## FeGaO6Re (P-42_1m, #113)
r²SCAN+rVV10 results
calculated least direct gap: 0.59 eV

## Cl6MgNiTl2 (P-3m1, #164)
r²SCAN+rVV10 results
calculated least direct gap: 2.51 eV

## rutile-type magnesium hydride
DFT-HSE06 results
calculated least direct gap: 5.79 eV

## Ge2La2O11Ti2 (Cm, #8)
DFT-HSE06 results
calculated least direct gap: 4.41 eV

## Cl3CsYb (Pm-3m, #221)
DFT-HSE06 results
calculated least direct gap: 3.10 eV

## K2NiF4-type calcium orthogermanate (I4/mmm, #139)
DFT-HSE06 results
calculated least direct gap: 5.65 eV
density: 4.42 g/cm³
energy above competing phases: 133 meV/atom
expt.: density = 4.42 g/cm³ (K2NiF4 type, 298 K, X-ray density, X-ray powder diffraction)

## CaGeNa2 (Pmmn, #59)
DFT-r2SCAN results
calculated least direct gap: 0.27 eV

## Br3LiV (R-3c, #167)
DFT-PBE results
calculated least direct gap: 0.86 eV

## CoIO4Re (R3m, #160)
DFT-r2SCAN results
calculated least direct gap: 1.45 eV

## BaF4Pt (I4/mcm, #140)
DFT-HSE06 results
calculated least direct gap: 4.23 eV

## BiBr6Y (C2/m, #12)
DFT-HSE06 results
calculated least direct gap: 3.73 eV

## F3HgTl (Cmcm, #63)
DFT-HSE06 results
calculated least direct gap: 3.32 eV
density: 8.24 g/cm³
energy above competing phases: 35 meV/atom

## Cl5In4K (Immm, #71)
DFT-HSE06 results
calculated least direct gap: 2.26 eV

## ClPd3Se5 (P-1, #2)
DFT-HSE06 results
calculated least direct gap: 1.53 eV

## InLiSiTe4 (I-4, #82)
DFT-HSE06 results
calculated least direct gap: 2.59 eV

## Br6Cs3Tl (R-3c, #167)
DFT-HSE06 results
calculated least direct gap: 2.29 eV

## lithium difluorophosphate (P-42_1m, #113)
rev-vdW-DF2 results
calculated least direct gap: 2.06 eV

## K2O11V7 (C2, #5)
r²SCAN+U results
calculated least direct gap: 0.98 eV

## Hf3O13Ta2Zn2 (P1, #1), nonmagnetic calculation
DFT-HSE06 results
calculated least direct gap: 5.16 eV
density: 9.28 g/cm³

## NaVMo2O8 (P2)
r²SCAN+U results
calculated least direct gap: 1.40 eV

## LuBO3 (Cm)
DFT-HSE06 results
calculated least direct gap: 7.16 eV

## thallium tetracyanoborate (I4_1/a, #88)
DFT-HSE06 results
calculated least direct gap: 6.26 eV

## calcium carbide (P3_121, #152)
DFT-HSE06 results
calculated least direct gap: 4.00 eV

## Be2N3Nb (C2/c, #15)
DFT-r2SCAN results
calculated least direct gap: 2.14 eV